First-principles data

fluorinated (001) surface of monoclinic HfO2, with 7.6 bridging F per nm², after adsorbing 7.6 HF per nm², A = 1.05 nm² per surface cell / r²SCAN+rVV10 (remark: a rebuilt layer, which a real surface needn't reach; the starting surface has a lower form) / valence band maximum of the slab relative to vacuum: -7.74 eV / conduction band minimum of the slab relative to vacuum: -3.10 eV
the 180° domain wall on (31-40) in wurtzite ZnO, an IDB* with a kink every 3½ cells, whose step moves those kinks, at -3% biaxial strain across the polar axis / GGA-PBEsol (remark: not checked against measurements) / σ_DW: 215.4 mJ/m² / energy barrier for domain-wall motion by one step, per unit area: 94.4 mJ/m² / ΔP across the domain wall: 197.4 μC cm⁻²
interstitial H in amorphous In-Ga-Zn-O with an In:Ga:Zn atomic ratio of 2:1:3, mean across sites / DD-PBE0 + transition-state theory with r²SCAN prefactors (remark: a learned potential made the glass; not checked against measurements; only 10 of 28 sites gave a value; in r2SCAN it would probably ionise first at some sites; a larger cell would probably lower r2SCAN's barrier at most sites) / log10 rate constant (s⁻¹) at 100 °C for transfer of H from metal to oxygen forming OH, lowest-barrier path, charge state -1: 0.1 / log10 rate constant (s⁻¹) at 250 °C for transfer of H from metal to oxygen forming OH, lowest-barrier path, charge state -1: 3.8 / log10 rate constant (s⁻¹) at 400 °C for transfer of H from metal to oxygen forming OH, lowest-barrier path, charge state -1: 6.0
clean Ru(0001), reaction SiMe3Cl → SiC2H6* + CH3* + Cl* (SiMe3Cl = chlorotrimethylsilane), slab cell with a surface area of 1.01 nm² / optB88-vdW//r²SCAN+rVV10 (remark: r2SCAN+rVV10 missed its lab check on barriers) / activation energy from the adsorbed state: 0.70 eV / E_TS relative to the separated reactants: -0.06 eV
a-In–Ga–Zn–O with cation ratio In:Ga:Zn = 1:1:4, O atom (bonded to 1 In and 3 Zn; 2.85 Å from the defect) at interstitial H (charge -1; as H on metal; nearest metals Zn at 1.6 Å, Zn at 1.8 Å, In at 2.9 Å, Zn at 3.0 Å and In at 3.3 Å) / r²SCAN (remark: such values missed their lab check; a learned potential made the glass; usually not the lowest form at this charge) / ¹⁷O NMR quadrupolar coupling parameter C_Q: -1.73 MHz / quadrupole asymmetry parameter η: 0.85
amorphous InGaZnO4 (cooled at 270 K/ps), In atom (bonded to 6 O; to 5 O without the defect; 3.96 Å from the defect) at interstitial H (charge +1; as a hydroxyl; nearest metals Ga at 2.4 Å, Zn at 2.6 Å, Ga at 2.6 Å, In at 2.7 Å and In at 2.7 Å) / r²SCAN (remark: such values missed their lab check, which had only other elements; a learned potential made the glass) / quadrupole coupling constant C_Q of ¹¹⁵In: 256 MHz / quadrupole asymmetry parameter η: 0.65
SiH2I* → SiHI* + H* step on ruthenium/silicon-terminated CsCl-type RuSi(110) / r²SCAN+rVV10//rev-vdW-DF2 (remark: not checked against measurements) / reaction energy E_rxn, non-interacting separate adsorbates: 0.27 eV
GdScO3 perovskite, film orientation: (001), biaxial strain: -3%, SG: P21/m / GGA-PBEsol (remark: not checked against measurements) / strain energy relative to the unstrained cell: 107.0 meV per formula unit / mean in-plane stress σ_∥ (tension positive): -9.4 GPa
alpha-Si3N4 (P31c), interstitial Li / HSE (remark: the carriers may be the host's own; a lower state may be missing; a further charge may be stable; this method missed its lab check) / sole stable charge state: 1 e
bare α-Al2O3(0001), surface O atom (bonded to 3 Al, and to Zn of the adsorbate; 0.2 Å below the adsorbate-free surface's top heavy atom) beside intact adsorbed ZnEt2, coverage 0.73 per nm² / PBEsol ΔSCF on r²SCAN+rVV10 geometries (remark: its lab check passed, but had no case like this; at best metastable, as a reacted form is lower) / O 1s XPS peak position on a binding-energy scale zeroed at the adsorbate-free surface's vacuum level and calibrated with one measured line: 536.04 eV / O 1s core-level shift with respect to the substrate line: 0.58 eV
rock-salt TaC (Fm-3m), interstitial O, in the lowest form on its migration path / GGA-PBEsol (remark: not checked against measurements) / Ω_rel: 10.6 Å^3
reaction SiFI(g) → SiF(g) + I(g) / ωB97M-V//ωB97X-D3(BJ) (remark: not checked against measurements) / dissociation energy at 0 K: 3.08 eV